{"compound": "CoIrRuNb", "space_group": "Pmmm, no. 47", "method": "PBEsol", "lowest Γ-point phonon frequency excluding acoustic modes (imaginary reported as negative) [cm-1]": 147.8, "e-ph coupling constant": 0.378, "electron MFP at 300 K [nm]": 7.793}
{"compound": "Li2GeSTe2", "space_group": "P3m1", "method": "PET-OMat-S (machine-learned potential)", "lowest Γ-point phonon frequency excluding acoustic modes (imaginary reported as negative) [cm-1]": 42.77}
{"compound": "Mo5V3", "space_group": "P4/mmm, no. 123", "system": "-1% biaxial strain in the (001) plane", "method": "PBEsol", "lowest Γ-point phonon frequency excluding acoustic modes (imaginary reported as negative) [cm-1]": 72.98}
{"compound": "TiWC", "space_group": "Cm", "method": "PBEsol", "lowest Γ-point phonon frequency excluding acoustic modes (imaginary reported as negative) [cm-1]": 132.9, "e-ph coupling constant": 0.292, "electron MFP at 300 K [nm]": 4.704}
{"compound": "ZnAuCuGeS4", "space_group": "I-4, no. 82", "method": "PBEsol", "lowest Γ-point phonon frequency excluding acoustic modes (imaginary reported as negative) [cm-1]": 25.18}
{"compound": "CsVOBrCl3", "space_group": "P1", "system": "+1% biaxial strain in the (100) plane", "method": "PBEsol", "lowest Γ-point phonon frequency excluding acoustic modes (imaginary reported as negative) [cm-1]": 37.82}
{"compound": "Al2ZnNiEu", "space_group": "I4mm, no. 107", "method": "HSE06", "lowest Γ-point phonon frequency excluding acoustic modes (imaginary reported as negative) [cm-1]": 101.8}
{"compound": "PdGaSn", "space_group": "F-43m", "method": "HSE03", "lowest Γ-point phonon frequency excluding acoustic modes (imaginary reported as negative) [cm-1]": 127.9}
{"compound": "PtRuMoTa", "space_group": "Ama2, no. 40", "method": "SevenNet-0 (machine-learned potential)", "lowest Γ-point phonon frequency excluding acoustic modes (imaginary reported as negative) [cm-1]": 54.89}
{"compound": "Ag2NiSi", "space_group": "I-4m2, no. 119", "method": "r2SCAN", "remark": "doubtful: it relaxed to a cell whose proportions differ from the given one's by over 8%", "lowest Γ-point phonon frequency excluding acoustic modes (imaginary reported as negative) [cm-1]": 76.97}
{"compound": "BiSnCu4", "space_group": "F-43m, no. 216", "method": "PBEsol", "lowest Γ-point phonon frequency excluding acoustic modes (imaginary reported as negative) [cm-1]": 76.75}
{"compound": "ilmenite-type SnZnO3", "system": "+3.6% uniaxial strain along [0001], other dimensions held", "method": "HSE06", "lowest Γ-point phonon frequency excluding acoustic modes (imaginary reported as negative) [cm-1]": 93.96}
{"compound": "triclinic V2Mg2O7", "method": "r2SCAN", "lowest Γ-point phonon frequency excluding acoustic modes (imaginary reported as negative) [cm-1]": 68.65, "average high-frequency dielectric constant": 3.760, "long-wavelength refractive index n_∞ averaged over polarisation directions": 1.939}
{"compound": "SnCs2ClBr5", "space_group": "I4mm, no. 107", "system": "on the lattice of Cs2GeClBr5", "method": "PBEsol", "lowest Γ-point phonon frequency excluding acoustic modes (imaginary reported as negative) [cm-1]": 33.83}
{"compound": "WC2", "space_group": "R-3m, no. 166", "method": "PBEsol", "lowest Γ-point phonon frequency excluding acoustic modes (imaginary reported as negative) [cm-1]": -214.9}
{"compound": "Ca2ZnO3", "space_group": "P-3m1", "method": "r2SCAN+D4", "lowest Γ-point phonon frequency excluding acoustic modes (imaginary reported as negative) [cm-1]": 87.91, "average high-frequency dielectric constant": 3.924, "long-wavelength refractive index n_∞ averaged over polarisation directions": 1.981, "signed birefringence (n_ε − n_ω)": -0.040}
{"compound": "Al2MoNaF6", "space_group": "Fm-3m, no. 225", "system": "on the lattice of NaMoTl2F6", "method": "HISS", "lowest Γ-point phonon frequency excluding acoustic modes (imaginary reported as negative) [cm-1]": -129.2}
{"compound": "Bi3AuO6", "space_group": "P2/m, no. 10", "method": "PBEsol", "lowest Γ-point phonon frequency excluding acoustic modes (imaginary reported as negative) [cm-1]": 50.18}
{"compound": "SnGe7Si4", "space_group": "P1, no. 1", "system": "-0.8% biaxial strain in the (001) plane", "method": "PBEsol", "lowest Γ-point phonon frequency excluding acoustic modes (imaginary reported as negative) [cm-1]": 60.07}
{"compound": "GaNaO2", "space_group": "I-42d, no. 122", "system": "-2% biaxial strain in the (100) plane", "method": "r2SCAN", "lowest Γ-point phonon frequency excluding acoustic modes (imaginary reported as negative) [cm-1]": 150.9, "average high-frequency dielectric constant": 2.959, "long-wavelength refractive index n_∞ averaged over polarisation directions": 1.720}
{"compound": "TaW4Ru", "space_group": "P-3m1", "method": "PBEsol", "lowest Γ-point phonon frequency excluding acoustic modes (imaginary reported as negative) [cm-1]": 109.5, "300 K lattice-scattering resistivity in the basal plane [uOhm cm]": 44.14, "phonon-induced electrical resistivity in the c direction at 300 K [uOhm cm]": 30.81, "e-ph coupling constant": 1.031, "electron MFP at 300 K [nm]": 4.258}
{"compound": "NiCrBaAs2", "space_group": "I-4m2, no. 119", "system": "+3.6% biaxial strain in the (100) plane", "method": "r2SCAN", "remark": "doubtful", "lowest Γ-point phonon frequency excluding acoustic modes (imaginary reported as negative) [cm-1]": 69.09}
{"compound": "In2Te3", "space_group": "I41md, no. 109", "method": "r2SCAN", "lowest Γ-point phonon frequency excluding acoustic modes (imaginary reported as negative) [cm-1]": 26.68}
{"compound": "Bi3AuNi", "space_group": "P21/m, no. 11", "method": "HSE06", "lowest Γ-point phonon frequency excluding acoustic modes (imaginary reported as negative) [cm-1]": 27.04}
{"compound": "C40 TaSi2", "space_group": "P6422", "method": "PET-MAD-S 1.6 (machine-learned potential)", "lowest Γ-point phonon frequency excluding acoustic modes (imaginary reported as negative) [cm-1]": 119.9}
{"compound": "Hf6N2O", "space_group": "P-31m, no. 162", "system": "at 5 GPa", "method": "r2SCAN", "lowest Γ-point phonon frequency excluding acoustic modes (imaginary reported as negative) [cm-1]": 103.7}
{"compound": "PtSb2", "space_group": "Fm-3m, no. 225", "method": "HSEsol", "lowest Γ-point phonon frequency excluding acoustic modes (imaginary reported as negative) [cm-1]": 113.7}
{"compound": "NiCoCu10", "space_group": "I4/mmm, no. 139", "method": "r2SCAN", "lowest Γ-point phonon frequency excluding acoustic modes (imaginary reported as negative) [cm-1]": 91.48}
{"compound": "AlMnSi", "space_group": "I4mm, no. 107", "method": "HSE06", "lowest Γ-point phonon frequency excluding acoustic modes (imaginary reported as negative) [cm-1]": 312.7}
{"compound": "GeBiTe3", "space_group": "R-3, no. 148", "system": "+1.5% uniaxial strain along [1-100]", "method": "rVV10", "lowest Γ-point phonon frequency excluding acoustic modes (imaginary reported as negative) [cm-1]": 27.82}
{"compound": "H4GeNCl3", "space_group": "R3", "method": "rVV10", "remark": "doubtful: it relaxed to a cell whose proportions differ from the given one's by over 8%", "lowest Γ-point phonon frequency excluding acoustic modes (imaginary reported as negative) [cm-1]": 63.16}
{"compound": "Cu2AgPt", "space_group": "P2/m, no. 10", "method": "EAM (force field)", "lowest Γ-point phonon frequency excluding acoustic modes (imaginary reported as negative) [cm-1]": 64.76}